[r2SCAN on r2SCAN+rVV10 geometries] bare α-Al2O3(1-102), C atom (bonded to 3 H and C) of intact adsorbed EtOH, coverage 0.82 per nm²: Bader charge of C (ground state) = -0.03 e, Bader charge of C (with the core hole, counting its charge) = -1.14 e, adsorbate's gain of Bader electrons with the core hole (which overstates the charge transfer) = 0.12